CrSeI in Pmmn, orthorhombic; hybrid DFT (HSE06); maximum local spin moment 3.138 μ_B
Ga2V2O7 in C2/m, (110) surface, 9.7 Å film; HISS; maximum local spin moment 1.489 μ_B